First-principles data

Formula & System & Functional & Remark & Result \\
\hline
gaseous AsH2(SMe)⁻ & doublet, anion of: (methanethiolato)arsine & ωB97X-D3(BJ) & - & As–H interatomic distance (central atom to ligand) 1.520 Å; As–S separation 2.832 Å; hydrogen–arsenic–hydrogen angle 93 deg; smallest H–As–S valence angle 85 deg; max. bond angle H-As-S 90 deg \\
non-crystalline InGaZnO$_{4}$ & Ga atom (bonded to 4 O; 3.91 Å from the defect) at interstitial H (charge -1; as a hydroxyl; nearest metals Ga at 2.4 Å, Ga at 2.4 Å, Zn at 2.6 Å, Zn at 3.1 Å and Zn at 3.1 Å) & DFT-r2SCAN & such values missed their lab check; a learned potential made the glass; metals trap two of the electrons, and in HSE06 such forms are almost never as stable as charge +1; includes a lasting rearrangement of the glass & ⁷¹Ga C_Q -15.0 MHz; electric field gradient asymmetry parameter 0.58 \\